1. InGaTe2, free-standing 2D crystal: PBE0@PBE (remark: doubtful) CBM depth below vacuum 3.53 eV
2. In3GaS4, sheet, on the lattice of In3GaSe4: MS2 (remark: doubtful) CBM depth below vacuum 4.79 eV
3. MoSeTe, free-standing 2D crystal: HSE06@PBE (remark: doubtful) CBM depth below vacuum 3.83 eV
4. HfZrTiSe6, free-standing 2D crystal, under an in-plane biaxial strain of +1.5%: LAK CBM depth below vacuum 5.17 eV
5. molybdenum trisulfide, free-standing 2D crystal, under an in-plane biaxial strain of +0.5%: GGA-PBEsol CBM depth below vacuum 5.56 eV
6. In4Se3S, sheet, +2.4% biaxial strain in its plane: GGA-PBEsol (remark: doubtful) CBM depth below vacuum 4.75 eV
7. MgPbO2, free-standing 2D crystal: RPBE (remark: doubtful) CBM depth below vacuum 1.71 eV
8. Ga2TeSe, free-standing 2D crystal, under an in-plane biaxial strain of +1%: HSE (remark: doubtful) CBM depth below vacuum 3.92 eV
9. indium monotelluride, free-standing 2D crystal, in the InSe lattice: GGA-PBE CBM depth below vacuum 3.78 eV
10. Sc2SeTe2, free-standing 2D crystal: GGA-PBE CBM depth below vacuum 4.91 eV
11. GeSSe, sheet, on the lattice of SnSSe: LAK (remark: doubtful) CBM depth below vacuum 5.71 eV
12. AgP2BiS6, free-standing 2D crystal: PW91 (remark: doubtful) CBM depth below vacuum 4.24 eV